DFT results

| Crystal | Symmetry | System | Method | Remark | Result |
|---|---|---|---|---|---|
| alpha-gallium nitride | - | arsenic-phosphorus pair (As_{N}–P_{N}), charge 0, atom: As with 4 Ga at 2.24 to 2.27 Å, part of the defect | r2SCAN | - | Bader charge of As (ground state) -0.93 e |
| the reaction Hf(N(CH3)2)(NH)* → Hf(NH)* + N(CH3)2* on Hf/N-terminated HfN(100) | - | - | r²SCAN+rVV10//rev-vdW-DF2 | the same calculation in rev-vdW-DF2 missed its lab check; the program warned about an electronic state | activation barrier from the adsorbed reactant 1.39 eV |
| amorphous Al2O3 with 7.2 OH/nm² | - | reaction O-H* + MoO2Br2 → O-MoO2Br* + HBr at a full inhibitor layer of acetic acid (bound by AcOH + OH* → C2H3O2* + H2O; 5.4 per nm²), in-plane cell area 1.11 nm² | HSE06-D3(BJ)//r²SCAN+rVV10 | not checked against measurements; one patch of a glass that a learned potential made; the reference layer relaxed to a lower form; the slab has a lower form | transition-state energy (relative to the separated reactants) 0.83 eV; activation barrier (from the adsorbed state) 1.84 eV; shift of the transition-state energy by the inhibitor (inhibited less uninhibited surface, each at its best site) 1.99 eV; reaction energy (from the separated reactants to the separated products) 0.99 eV |
| gas-phase reaction TeI2 + H2O → TeI(OH) + HI | - | - | PBE0-D3(BJ) | not checked against measurements; the barrier from the reactants' complex may be much higher | activation enthalpy at 298 K (one step, from separated reactants) 132.5 kJ/mol; activation entropy at 298 K and 1 bar (one step, from separated reactants) -146 J/(mol K) |
| pristine W(110) | - | reaction HfCl4 → HfCl3* + Cl* at a full inhibitor layer of hexafluoroacetylacetone (enol) (bound by Hhfac → C5HO2F6* + ½ H2; 2.0 per nm²), in-plane cell area 1.48 nm² | r²SCAN+rVV10 | an unconfirmed saddle | reacting Hf-Cl distance at the transition state 3.32 Å; reacting Cl-W distance at the transition state 2.55 Å |
| SiO2/Si(110) | - | O atom (bonded to 2 Si at 1.63 to 1.64 Å with an angle of 144°; 3.3 Å from the defect's centre; 0.9 Å into the amorphous SiO2 from the interface) at a Si dangling bond (backed by three Si, a centre of the Pb family) (charge +1; 1.0 Å into the Si from the interface) in a stack | r²SCAN ΔSCF on HSE06 geometries | atoms' shifts narrowly missed their lab check; one small model of the interface | core-level O 1s binding-energy shift (relative to the same atom without the defect) 0.37 eV |
| AlN (aluminum nitride) | #186 | wurtzite, uniaxial compression along [2-1-10], all other stress components relaxed | r2SCAN | - | transverse strain (along [0001], at 0.8% compressive strain) 0.1 %; transverse strain (along [0001], at 2% compressive strain) 0.4 %; transverse strain (along [0001], at 4% compressive strain) 0.7 %; transverse strain (along [0001], at 6% compressive strain) 1.0 %; transverse strain (along [0001], at 8% compressive strain) 1.3 %; transverse strain (along [0001], at 10% compressive strain) 1.6 % |
| B diffusion toward the bulk at the Rh(111) surface | - | 1.8 boron atoms nm⁻², surface to subsurface (depth ≤ 2.15 Å), most stable site in each region | rev-vdW-DF2 + harmonic transition-state theory | not checked against measurements | log10 of the rate constant in s⁻¹ (200 °C) -0.8; log10 of the rate constant in s⁻¹ (300 °C) 1.6; log10 of the rate constant in s⁻¹ (400 °C) 3.3 |
| gas-phase EI fragmentation IrHCl3 + e⁻ → [IrHCl2]⁺ + Cl + 2e⁻ | - | - | B2GP-PLYP-D3(BJ)//ωB97X-D3(BJ) | not checked against measurements | thermochemical threshold energy at 0 K 12.06 eV |
| wurtzite Al0.67Sc0.33N with 16.7% B on the cation sublattice | - | (0001) film, equibiaxial strain +3%, one SQS realization (Al24Sc16B8N48), single polarization domain | PBEsol | the same calculation in r2SCAN+rVV10 missed its lab check | piezoelectric constant d33,f of a clamped film (along its normal) 21.34 pm/V |
| padmaite (BiPdSe) | - | r2SCAN-optimized geometry | LAK | - | product ρλ of resistivity and mean free path (constant mean free path) 30.3 ×10⁻¹⁶ Ω m² |
| electron-induced heterolytic cleavage CF2BrCF2Br → CF2BrCFBr⁺ + F⁻ in the gas phase | - | parent molecule: 1,2-dibromotetrafluoroethane | B2GP-PLYP-D3(BJ)//ωB97X-D3(BJ) | not checked against measurements | thermochemical threshold energy at 0 K 9.87 eV |
| [ZnI(H2O)5]⁺ in aqueous solution | - | singlet octahedral complex | ωB97M-V/SMD//B3LYP-D4 with no outer waters | - | Wiberg bond order from Zn to I 0.28; lowest Wiberg bond order from Zn to water 0.09; highest Wiberg bond order from Zn to water 0.10 |
| H-transfer step from adsorbed CHCH2CH2C to the Ir(111) surface, CHCH2CH2C* → CCH2CH2C* + H* | - | - | harmonic transition-state theory on rev-vdW-DF2 | this method missed its lab check on barriers; the saddle has no imaginary mode on a rigid slab | log10 of the forward rate constant in s⁻¹ (200 °C) 13.0; log10 of the forward rate constant in s⁻¹ (300 °C) 13.1; log10 of the forward rate constant in s⁻¹ (400 °C) 13.1; log10 of the backward rate constant in s⁻¹ (300 °C, per site at unit coverages) 6.3 |
| CdTe | F-43m | antiphase boundary on (110), after sliding sideways from the ideal structure, with 2×10²⁰ free holes per cm³ | r2SCAN | - | expansion normal to the fault 0.12 Å |
| m-ZrO2(-111) hydroxylated with 4.5 bridging OH nm⁻² | - | reaction O-H* + HfCl4 → O-HfCl3* + HCl at a full inhibitor layer of butylphosphonic acid (bound by BuPO3H2 + OH* → PC4H10O3* + H2O; 4.5 per nm²), less one molecule per cell,, in-plane cell area 1.33 nm², pressure of the gas 10 Pa | transition-state theory on ωB97M-V//r²SCAN+rVV10 | not checked against measurements; from a constrained structure, not a true saddle; the reference layer relaxed to a lower form; the true top may be higher; with estimated vibrations | log10 of the rate constant of the reaction from the adsorbed state in s⁻¹ (250 °C) 8.2 |
| CH2NH* → CH2N* + H* on Si-terminated TiSi(210) (b < c < a) | - | - | r²SCAN+rVV10//rev-vdW-DF2 | the same calculation in rev-vdW-DF2 missed its lab check | activation barrier from the adsorbed reactant 0.89 eV; energy of the transition state relative to the gas-phase reactant -0.87 eV |
| polar Pca2₁ ZrO2 containing Nd on 6.25% of cation sites together with compensating O-site vacancies on 1.56% of O sites | - | σ = 0, one Zr30Nd2O63 SQS supercell, coherent polarization reversal with polar/spacer layer exchange | HSE06 on r²SCAN+rVV10 geometries | 4f levels left out | calculated band gap (at the transition state) 5.03 eV |
| monoclinic hafnium oxide | - | oxygen-site fluorine (F_{O}), O site surrounded by 3 Hf atoms averaging 2.08 Å away, m_tot(q = +1) = 0 μB, m_tot(q = 0) = 1 μB | HISS | the host also self-traps holes; such values missed their lab check | emission width at 0 K (hole capture at charge 0) 0.57 eV |
| the reaction CH3CNHCH2* → CH3CNCH2* + H* on Ni/Si-terminated NiSi(111) | - | - | harmonic transition-state theory on r²SCAN+rVV10//rev-vdW-DF2 | the same calculation in rev-vdW-DF2 missed its lab check on barriers | log10 of the forward rate constant in s⁻¹ (200 °C) 2.9; log10 of the forward rate constant in s⁻¹ (300 °C) 4.5; log10 of the forward rate constant in s⁻¹ (400 °C) 5.6; log10 of the backward rate constant in s⁻¹ (300 °C, per site at unit coverages) -0.1 |
| second transition state (TS2) in the mechanism by which H3PO4 cleaves the Sc–O bond of Sc(OH)2(H2O)-OSc(OH)2(H2O) (a cluster representing Sc2O3) in water | - | 3 further explicit waters, etchant at 1 mol/L, a path on which the metal first binds the new group; at this point: Sc-O breaks | B3LYP-D4/C-PCM | - | Sc-O distance (bond to the leaving group) 3.075 Å; magnitude of the imaginary frequency 98 cm-1 |
| fluorinated wurtzite ZnO(10-10), with 11.9 F per nm² | - | surface F atom (bonded to Hf of the adsorbate; level with the adsorbate-free surface's top heavy atom) beside reacted HfCl4 (split into Cl3Hf (on F, O and Zn) and Cl (on Zn)), areal coverage of 0.75 per square nanometer | r²SCAN+rVV10 | the surface is metastable, as it has a lower form; other products may be lower | bond length F-Hf (to the adsorbate) 1.94 Å |
| Si(100)-(2×1), with one NH2 and one H on each dimer, and every NH2 on the same side of the row | - | reaction N-H* + AlMe2(OiPr) → N-AlMe(OiPr)* + CH4 (first ligand exchange), 1.18 nm² cell | HSE06-D3(BJ)//r²SCAN+rVV10 with a CCSD(T) cluster correction | not checked against measurements | adsorption energy before reaction (negative if bound) -1.66 eV; reaction energy (from the separated reactants to the separated products) -1.49 eV; reaction energy (from the separated reactants to the adsorbed products, before desorption) -1.70 eV; desorption energy of the gaseous product 0.20 eV |
| hcp zinc | - | single-crystalline, (10-11) top surface, in-plane current with I ⟂ [-12-10], specularity parameter p = 0 at all surfaces | r²SCAN + a Boltzmann size-effect model | not checked against measurements | square-wire resistivity at 295 K (5 nm wide) 23.2 μΩ cm; square-wire resistivity at 295 K (10 nm wide) 15.5 μΩ cm; square-wire resistivity at 295 K (20 nm wide) 11.5 μΩ cm |
| a free-standing (101) film of 8 cation layers cut from non-polar orthorhombic (Pbcn) Hf0.5Zr0.5O2 | - | indexed on a 4.9 × 5.7 × 5.2 Å cell, Hf and Zr in alternate planes, bare | one-shot HSE06 on r²SCAN+rVV10 orbitals and geometries | not checked against measurements | energy of the crystal that it was cut from relative to the bulk monoclinic (P21/c) phase 82.2 meV per cation |
| interfacial Ge dangling bond (Si₂Ge back-bonds) at SiO2 on unstrained Si0.25Ge0.75(001) | - | 1.4 Å deep in Si0.25Ge0.75, measured from interface 1 | HSE06 | one site in one model; one charge is only metastable; this method failed its lab check on Si and SiC | vertical level above valence band of Si0.25Ge0.75 (charge +1 to 0) 0.23 eV; relaxation energy after the vertical transition (charge +1 to 0) 0.27 eV; vertical level above valence band of Si0.25Ge0.75 (charge 0 to +1) -0.37 eV; relaxation energy after the vertical transition (charge 0 to +1) 0.33 eV; mass-weighted displacement ΔQ between the charge states (+1/0) 3.9 amu^½ Å |
| first transition state of V-O bond breaking in the aqueous etching of V2O5 by H3PO4 (modeled with the VO(OH)2-OVO(OH)2 cluster) | - | 3 further explicit waters, etchant at 1 mol/L, a path on which the metal first binds the new group; at this point: V-O forms | ωB97M-V/SMD//B3LYP-D4 | - | V-O Wiberg bond order (bond to the leaving group) 0.61; intrinsic atomic orbital charge on the central V 1.41 e; intrinsic atomic orbital charge on the leaving O -0.75 e; V-O Wiberg bond order (forming bond) 0.09 |
| isolated F⁰–Nb⁰ atom pair | - | lowest state found, impact parameter b = 0, vs. E_cm | scalar-relativistic LDA | not checked against measurements | distance of closest approach (at 1 eV) 1.340 Å; distance of closest approach (at 3 eV) 1.303 Å; distance of closest approach (at 10 eV) 1.210 Å; distance of closest approach (at 30 eV) 1.059 Å; distance of closest approach (at 100 eV) 0.847 Å; distance of closest approach (at 300 eV) 0.657 Å |
| the reaction MoCl2* → MoCl* + Cl* on Si-terminated Mo3Si(110) | - | - | r²SCAN+rVV10//rev-vdW-DF2 | the same calculation in rev-vdW-DF2 missed its lab check | activation barrier from the adsorbed reactant 0.43 eV |
| Pt(PF3)4 on the silicon-terminated PtSi(011) surface, Miller index referred to axes b < a < c | - | - | rev-vdW-DF2 | this method missed its lab check on binding energies | harmonic free energy of adsorption at 10 Pa (200 °C) 0.83 eV; harmonic free energy of adsorption at 10 Pa (300 °C) 1.10 eV; harmonic free energy of adsorption at 10 Pa (400 °C) 1.36 eV |
| 3-hexyne adsorbed on amorphous SiO2 with 4.1 Si-CH3 per nm² | - | coverage 0.69 per nm², intact | HSE06-D3//r²SCAN+rVV10 | not checked against measurements; one small patch, and a learned potential made the glass; at best metastable, as a reacted form is lower in r2SCAN+rVV10 | adsorption energy (negative if bound) -0.75 eV |
| CuAl2 (copper dialuminide) | #140 | (112) face, outer planes as cut: Al/Al/Al2Cu2/Al at depths of 0.0/0.8/1.4/2.1 Å, axes: 6.0 × 6.0 × 4.9 Å | r²SCAN+rVV10//rev-vdW-DF2 | not checked against measurements | work function 4.25 eV |